Simulation summary

clean GaAs(110) surface, surface Ga atom (bonded to 3 As, and to C of the adsorbate; 0.3 Å below the adsorbate-free surface's top heavy atom) beside intact adsorbed Pt(MeCp)Me3, at a coverage of 0.74/nm² / r²SCAN on r²SCAN+rVV10 geometries (remark: partly dissociated, with a bond stretched by over 18%) / ground-state QTAIM charge of Ga 0.81 e / Bader charge of Ga with the core hole (hole charge included) 0.76 e